K3NbSe4 (Pnma) | r2SCAN+rVV10 | nearest neighbours (Nb–Se) 2.39 Å | nearest neighbours (K–Se) 3.20 Å
KLiPbF6 (P-31c, #163) | DFT (r2SCAN) | nearest neighbours (Li–F) 2.04 Å | nearest neighbours (Pb–F) 2.08 Å | nearest neighbours (K–F) 2.66 Å
CsLiRe2O8 (P-3m1, #164) | DFT (r2SCAN) | nearest neighbours (Re–O) 1.73 Å | nearest neighbours (Li–O) 2.11 Å | nearest neighbours (Cs–O) 3.19 Å
Sc6In3Al (P2_1/m, #11) | DFT (r2SCAN) | nearest neighbours (Sc–Al) 2.87 Å | nearest neighbours (Sc–In) 2.95 Å | nearest neighbours (Sc–Sc) 3.11 Å
La2NiPtZn4 (Amm2) | DFT (r2SCAN) | nearest neighbours (Ni–Zn) 2.53 Å | nearest neighbours (Pt–Zn) 2.66 Å | nearest neighbours (La–Ni) 2.68 Å | nearest neighbours (La–Pt) 2.79 Å
CaZnGa6 (P4/mmm, #123) | DFT (r2SCAN) | nearest neighbours (Ga–Ga) 2.43 Å | nearest neighbours (Zn–Ga) 2.60 Å | nearest neighbours (Ca–Ga) 3.35 Å
Nb2Co3Ga (P6_3/mmc, #194) | DFT (r2SCAN) | nearest neighbours (Co–Co) 2.33 Å | nearest neighbours (Co–Ga) 2.49 Å | nearest neighbours (Nb–Co) 2.83 Å
Ba6AuN3 (P2_1/m, #11) | r2SCAN+rVV10 | nearest neighbours (Ba–N) 2.55 Å | nearest neighbours (Ba–Au) 3.35 Å
Ru2AlGe (P4/mmm, #123) | DFT (r2SCAN) | nearest neighbours (Ru–Ge) 2.57 Å | nearest neighbours (Ru–Al) 2.61 Å
TiAu4Al (C2/m, #12) | DFT (r2SCAN) | nearest neighbours (Au–Al) 2.74 Å | nearest neighbours (Au–Au) 2.76 Å | nearest neighbours (Ti–Au) 2.79 Å
LaAtBr2 (P2_1/m, #11) | r2SCAN+rVV10 | nearest neighbours (La–Br) 3.09 Å | nearest neighbours (La–At) 3.41 Å
RbNaVI6 (P312, #149) | r2SCAN+U+rVV10 | nearest neighbours (V–I) 2.74 Å | nearest neighbours (Na–I) 3.12 Å | nearest neighbours (Rb–I) 3.57 Å
Rb3LaSb2O8 (P-3m1) | DFT (r2SCAN) | nearest neighbours (Sb–O) 1.84 Å | nearest neighbours (La–O) 2.39 Å | nearest neighbours (Rb–O) 2.60 Å
Li2PuO4 (Pnma) | r2SCAN+U | nearest neighbours (Pu–O) 1.86 Å | nearest neighbours (Li–O) 1.89 Å
Ag9O2F14 (P1, #1) | r2SCAN+rVV10 | nearest neighbours (Ag–O) 2.05 Å | nearest neighbours (Ag–F) 2.07 Å
RhAuIn4 (P4/mmm, #123) | DFT (r2SCAN) | nearest neighbours (Rh–In) 2.74 Å | nearest neighbours (Au–In) 2.84 Å
Pd8Bi4S (Pmm2) | DFT (r2SCAN) | nearest neighbours (Pd–S) 2.38 Å | nearest neighbours (Pd–Bi) 2.78 Å | nearest neighbours (Pd–Pd) 2.86 Å
Y4CuZn3 (P4/mmm, #123) | DFT (r2SCAN) | nearest neighbours (Y–Cu) 3.02 Å | nearest neighbours (Y–Zn) 3.07 Å
C30H28N6NiO4S2 (P-1) | r2SCAN+rVV10 | nearest neighbours (C–S) 1.73 Å | nearest neighbours (N–Ni) 1.91 Å
Na3Ho2ErS6 (C2/m, #12) | DFT (r2SCAN) | nearest neighbours (Er–S) 2.72 Å | nearest neighbours (Ho–S) 2.73 Å | nearest neighbours (Na–S) 2.90 Å
SrMgIrZn (R3m, #160) | DFT (r2SCAN) | nearest neighbours (Ir–Zn) 2.55 Å | nearest neighbours (Mg–Ir) 2.70 Å | nearest neighbours (Sr–Mg) 3.16 Å
RbK2OF (P2_1/m, #11) | DFT (r2SCAN) | nearest neighbours (K–F) 2.60 Å | nearest neighbours (K–O) 2.64 Å | nearest neighbours (Rb–F) 2.81 Å
BiCu3Cr4O12 (Im-3) | r2SCAN+U | nearest neighbours (Cr–O) 1.93 Å | nearest neighbours (Cu–O) 1.96 Å | nearest neighbours (Bi–O) 2.57 Å
Y2ScMg3 (P4/mmm, #123) | DFT (r2SCAN) | nearest neighbours (Sc–Mg) 3.15 Å | nearest neighbours (Y–Mg) 3.29 Å
Sc6Mg5In (Cmmm, #65) | DFT (r2SCAN) | nearest neighbours (Sc–Mg) 3.07 Å | nearest neighbours (Sc–In) 3.10 Å
NaLiRuO3 (C2/m, #12) | DFT (r2SCAN) | nearest neighbours (Ru–O) 1.96 Å | nearest neighbours (Li–O) 2.06 Å | nearest neighbours (Na–O) 2.31 Å
Ta3Te2Se4 (P3m1) | r2SCAN+rVV10 | nearest neighbours (Ta–Se) 2.61 Å | nearest neighbours (Ta–Te) 2.77 Å
YAuAl4Ge2 (R-3m, #166) | DFT (r2SCAN) | nearest neighbours (Au–Al) 2.56 Å | nearest neighbours (Al–Ge) 2.58 Å | nearest neighbours (Y–Ge) 2.98 Å
Al2O3 (C2/c, #15) | DFT (r2SCAN) | nearest neighbours (Al–O) 1.76 Å
Rb2K2Hg2O (C2/m) | DFT (r2SCAN) | nearest neighbours (K–O) 2.54 Å | nearest neighbours (Rb–O) 2.79 Å | nearest neighbours (Hg–Hg) 2.96 Å
Li6US6 (R-3m, #166) | DFT (r2SCAN) | nearest neighbours (Li–S) 2.44 Å | nearest neighbours (U–S) 2.56 Å
CuHgPuO5 (C2/c) | DFT (r2SCAN) | nearest neighbours (Pu–O) 1.87 Å | nearest neighbours (Cu–O) 1.90 Å | nearest neighbours (Hg–O) 2.02 Å